Calculated properties

Calculations on CuAgAl2S3Te (P1) with r²SCAN yield a Debye temperature ΘD from the average sound velocity of 294.9 K.

With r²SCAN, we obtain for TaIrRhCo (P-1) a Debye temperature ΘD from the average sound velocity of 455.1 K.

With PET-MAD-S 1.6 (machine-learned potential), we obtain for KRbPt2F12 (R-3m) a Debye temperature ΘD from the average sound velocity of 182.9 K.

Calculations on MgTiOs2 (Cmmm) with r²SCAN yield a Debye temperature ΘD from the average sound velocity of 357.0 K.

Calculations on Zn2Hg2S3Se (Pm) with SevenNet-l3i5 (machine-learned potential) yield a Debye temperature ΘD from the average sound velocity of 199.7 K.

With HSE06, we obtain for Ta3W (P4/mmm) a Debye temperature ΘD from the average sound velocity of 261.2 K.

With r²SCAN, we obtain for SbNO (Cc) a Debye temperature ΘD from the average sound velocity of 196.3 K.

With PBEsol, we obtain for Cs2ZnSnSe4 (I-42m) a Debye temperature ΘD from the average sound velocity of 158.7 K.